Within rev-vdW-DF2, solid Cr(C14H17)2 (C14H17 has SMILES Cc1cc2c(C)c(C)c(C)c(C)c2[cH-]1) (molecular crystal in the C2/c structure, primitive cell of 2 formula units) (remark: this method missed its lab check on differences between like compounds; this functional's sublimation energies depend on the pseudopotentials) is found to have a static sublimation energy (no vibrations) of 156.0 kJ/mol, a sublimation enthalpy at 298 K (estimated as the static energy minus 2RT) of 151.0 kJ/mol, an energy to separate the crystal into unrelaxed molecules of 174.6 kJ/mol and an energy change of a free molecule on relaxing from its shape in the crystal of -18.6 kJ/mol.